{"formula": "one Ru atom on a free-standing 1H-MoTe2 sheet with an O impurity on one Te site of the upper surface", "xc": "HSE06+rVV10 on r2SCAN+rVV10 geometries", "remark": "not checked against measurements; assumes that the spin changes freely", "barrier to pass through the sheet from its deepest site [eV]": 2.02}
{"formula": "dissociation of SnI⁻ into Sn⁻ and I in the gas phase", "xc": "ωB97M-V//ωB97X-D3(BJ)", "remark": "not checked against measurements", "dissociation energy at 0 K [eV]": 3.03}
{"formula": "titanium disilicide", "sg": "Fddd", "case": "free-standing [010] NW (diameter 0.95 nm), a < b < c setting, 42 atoms per wire unit cell, composition Ti14Si28", "xc": "PBEsol on rescaled r2SCAN geometries", "remark": "not checked against measurements; partly reconstructed from the ideal cut", "excess energy over the bulk crystal (0 K) [eV/atom]": 0.772, "excess energy per nominal surface area (0 K) [J/m²]": 2.12}
{"formula": "second transition state in the aqueous cleavage of the B-O bond of B(OH)2-OSi(OH)3 (a cluster model of borosilicate glass) by water (helped by NH3)", "case": "3 further explicit waters, etchant at 1 mol/L, associative path; at this point: B-O breaks", "xc": "B3LYP-D4/C-PCM", "B-O distance (bond to the leaving group) [Å]": 2.037, "magnitude of the imaginary frequency [cm-1]": 249}
{"formula": "dissociative electron ionisation of an isolated SiH(CF3) molecule giving neutral Si(CF3), H⁺ and 2 outgoing electrons", "xc": "r2SCAN-D4//ωB97X-D3(BJ)", "remark": "not checked against measurements", "thermochemical threshold energy at 0 K [eV]": 16.73}
{"formula": "the reaction Cu(dmap)2* → Cu(CH3N(CH3)CH2CH(CH2)O)(dmap)* + H* on Al-terminated θ-CuAl2(001) precovered with 3.8 CH3 per nm²", "case": "1.83 nm² cell, dmap: 1-dimethylamino-2-propoxide", "xc": "harmonic transition-state theory on RPBE//rev-vdW-DF2", "remark": "the surface itself rearranges; the layer rearranges into a higher form than its reference, and a lower one may exist; the search may have missed a lower arrangement of the layer; may be too fast, as any rise to the separated fragments isn't counted", "log10 of the forward rate constant in s⁻¹ (200 °C)": -2.4, "log10 of the forward rate constant in s⁻¹ (300 °C)": 0.2, "log10 of the forward rate constant in s⁻¹ (400 °C)": 2.1, "log10 of the reaction probability per collision from the gas (300 °C, if the layer doesn't block it)": -7.6}
{"formula": "hydroxylated m-ZrO2(-111) surface at a bridging OH coverage of 4.5 nm⁻²", "case": "band of the O-H stretch of weakly hydrogen-bonded OH bonded to two Zr (one mode per cell) at the reacting site after the step O-H* + MoO2Cl2 → O-MoO2Cl* + HCl, slab model with a cell area of 1.3 nm²", "xc": "r2SCAN+rVV10", "remark": "not checked against measurements; the product may have lower forms", "infrared intensity (per cell, field normal to the surface) [km/mol]": 18}
{"formula": "elementary step AlH3Cl* + * → AlH2Cl* + H* on Al3Ti(110) with Al termination", "xc": "harmonic transition-state theory on r2SCAN+rVV10//rev-vdW-DF2", "remark": "the same calculation in rev-vdW-DF2 missed its lab check on barriers; the saddle is mainly another motion than the bond's breaking", "log10 of the forward rate constant in s⁻¹ (200 °C)": 10.7, "log10 of the forward rate constant in s⁻¹ (300 °C)": 11.1, "log10 of the forward rate constant in s⁻¹ (400 °C)": 11.3, "log10 of the backward rate constant in s⁻¹ (300 °C, per site at unit coverages)": 10.3}
{"formula": "Ni13Ga9", "sg": "C2/m", "case": "r2SCAN structure, axes b < c < a", "xc": "PBEsol + Boltzmann transport with a constant relaxation time", "remark": "the same calculation in r2SCAN missed its lab check on Hall coefficients for a constant mean free path", "ordinary weak-field Hall coefficient at 295 K (negative if electron-like) (averaged over directions) [×10⁻¹⁰ m³/C]": -0.069}
{"formula": "NiAl", "sg": "Pm-3m", "case": "in uniaxial strain normal to (111), lateral lattice held", "xc": "RPBE", "remark": "past the first instability in r2SCAN", "true tensile stress (at 15% tensile strain) [GPa]": 22.0, "true tensile stress (at 18% tensile strain) [GPa]": 22.9, "true tensile stress (at 21% tensile strain) [GPa]": 23.3, "true tensile stress (at 24% tensile strain) [GPa]": 23.5, "true tensile stress (at 27% tensile strain) [GPa]": 23.6, "true tensile stress (at 30% tensile strain) [GPa]": 23.5}
{"formula": "polar orthorhombic (Pca21) HfO2 with Ca on 3.12% of the cation sites and compensating vacancies on 1.56% of the O sites", "case": "(111) film at +2% biaxial strain, one quasi-random Hf31CaO63 cell, uniform polarization reversal with the polar and spacer layers swapping roles", "xc": "r2SCAN", "remark": "not checked against measurements; another path to the same state is lower", "switching barrier [meV per formula unit]": 45.3}
{"formula": "titanium nitride", "sg": "Fm-3m", "case": "Si diffusion via vacancies, on the N sublattice, in a pair with one N vacancy", "xc": "optB86b-vdW on r2SCAN geometries", "remark": "the same calculation in r2SCAN missed its lab check", "activation energy of diffusion at a fixed vacancy concentration [eV]": 2.58}